Simulation summary

AlN (aluminium nitride), Sb_N center, charge +1, spin 1/2, about C3v symmetry, nucleus: Sb with 4 Al at 2.39 to 2.55 Å, part of the defect and with the most spin by PBEsol on HSE06 geometries (remark: the isotropic part lacks core polarization; in a test radical the isotropic part was over 25% off the all-electron value) → ¹²¹Sb Fermi contact hyperfine constant 209 MHz, axial hyperfine parameter b of ¹²¹Sb (A∥ = A_iso + 2b) 404 MHz
zircon-type hafnium(IV) silicate, Sb_Hf center, charge -2, spin 1/2, about D2d symmetry, nucleus: Sb with 4 O at 2.25 Å, part of the defect and with the most spin by HSE06 (remark: this charge is never the stable one; the isotropic part lacks core polarization) → ¹²¹Sb Fermi contact hyperfine constant -754 MHz, axial hyperfine parameter b of ¹²¹Sb (A∥ = A_iso + 2b) 622 MHz
hexagonal lanthanum sesquioxide [P-3m1], Sb_La center, charge -1, spin 1/2, about Cs symmetry, nucleus: Sb with 3 O at 2.04 to 2.17 Å, part of the defect and with the most spin by DD-PBE0 on HSE06 geometries (remark: this charge is never the stable one; the isotropic part lacks core polarization) → ¹²¹Sb Fermi contact hyperfine constant 229 MHz, axial hyperfine parameter b of ¹²¹Sb (A∥ = A_iso + 2b) 395 MHz
rutile tin(IV) oxide [P42/mnm], V_Sn-Sb_Sn, charge -2, spin 1/2, about C1 symmetry, nucleus: Sb with 6 O at 1.88 to 2.07 Å, part of the defect, 5.11 Å from the atom with the most spin by HSE06 (remark: not fully relaxed; the isotropic part lacks core polarization) → ¹²¹Sb Fermi contact hyperfine constant -0.81 MHz, axial hyperfine parameter b of ¹²¹Sb (A∥ = A_iso + 2b) 0.15 MHz